## hexagonal Eu$_4$OCl$_6$ (P6$_3$mc, no. 186)
r2SCAN+rVV10 shifted to the HSE06 gap results
E$_{onset}$ (direct absorption, α = 1/μm): 3.44 eV
theoretical absorption onset relative to the band gap: 0.18 eV
E$_{onset}$ (direct absorption, α = 10/μm): 3.63 eV
α$_{dir}$(589 nm): 0.00 per μm
limiting efficiency of a 0.5-micrometre-thick solar cell based on the direct absorption spectrum: 1.5 %

## rhombohedral CaTh(BO$_3$)$_2$ (R-3, no. 148)
r2SCAN shifted to the HSE06 gap results
E$_{onset}$ (direct absorption, α = 1/μm): 6.97 eV
theoretical absorption onset relative to the band gap: 0.16 eV
E$_{onset}$ (direct absorption, α = 10/μm): 7.23 eV
α$_{dir}$(589 nm): 0.00 per μm
limiting efficiency of a 0.5-micrometre-thick solar cell based on the direct absorption spectrum: 0.0 %

## orthorhombic LuCuB$_5$O$_{10}$ (Ibam, no. 72)
r2SCAN shifted to the HSE06 gap results
E$_{onset}$ (direct absorption, α = 1/μm): 5.58 eV
theoretical absorption onset relative to the band gap: 1.17 eV
E$_{onset}$ (direct absorption, α = 10/μm): 5.89 eV
α$_{dir}$(589 nm): 0.00 per μm
limiting efficiency of a 0.5-micrometre-thick solar cell based on the direct absorption spectrum: 0.0 %

## FrCr(SeO4)2 (R-3)
r2SCAN+U shifted to the HSE06 gap results
E$_{onset}$ (direct absorption, α = 1/μm): 5.01 eV
theoretical absorption onset relative to the band gap: 0.22 eV
E$_{onset}$ (direct absorption, α = 10/μm): 6.10 eV
α$_{dir}$(589 nm): 0.00 per μm
limiting efficiency of a 0.5-micrometre-thick solar cell based on the direct absorption spectrum: 0.0 %